| Formula | Symmetry | Theory | Result | observed |
|---|---|---|---|---|
| LiNbO3-type O3TiZn | R3c | HSEsol | formation energy -2.59 eV/atom | O3TiZn (R-3): formation enthalpy -309.1 kcal/mol (298 K) |
| B24Ru15V | P3m1 | r²SCAN | bulk modulus 310 GPa | - |